With MS-B86bl, we obtain for cubic Ni2CuIn in Fm-3m, No. 225 a density of states N(E) averaged over approximately EF ± 0.2 eV of 0.609 states/eV per atom, a ⟨vF⟩ of 4.913 10⁵ m/s and a structural energy difference relative to the I4/mmm form of 25.33 meV/atom.
Calculations on tetragonal RbAlSe2 in I4/mcm, No. 140 with PBEsol yield an average volume per atom of 27.3 Å³/atom.